When ScPS4 in I-4 is calculated with PET-OMAD-S (machine-learned potential) (remark: doubtful: it relaxed to a cell whose proportions differ from the given one's by over 8%), the ΔEf is -0.82 eV per atom.
When LaYB4C4 in P4/m is calculated with MS2, the DOS near EF (about ±0.2 eV) is 0.189 states/eV per atom.